First-principles data

* Ag3NbO4 in I-42m: r²SCAN mean electron effective mass 0.57 m_e
* CsCu2P in I4_1/amd, No. 141, external pressure of 2 GPa: WC mean electron effective mass 0.35 m_e
* LiO3Sb in R-3c, No. 167: mBEEF mean electron effective mass 0.53 m_e
* Be2CdHgS4 in I-42m, No. 121: GGA-PBEsol mean electron effective mass 0.20 m_e
* Cl6PbSr in R-3m, No. 166, cell parameters taken from SrPtCl6: rVV10 mean electron effective mass 0.16 m_e
* Ga2Se2Te in I4_1md, No. 109, +1% biaxial strain in (100), no Poisson relaxation: HSE mean electron effective mass 0.19 m_e
* Al4SiC4 in P63mc, at 4.5 GPa: PBEsol+D3(BJ) mean electron effective mass 0.32 m_e
* C28H30O2S2 in P-1, No. 2, external pressure of 4 GPa: GLLB-SC mean electron effective mass 1.27 m_e
* Ag2LaSSbTe3 in Pm, No. 6, cell parameters taken from Na2LaSbTe3S: r²SCAN+D3(BJ)+SOC mean electron effective mass 0.30 m_e
* CaZrPb2O6 in F-43m: BEEF-vdW mean electron effective mass 0.36 m_e
* MgCdSTe in R3m: r²SCAN mean electron effective mass 0.19 m_e
* As2CdNa4 in R-3m, No. 166: HSE mean electron effective mass 0.17 m_e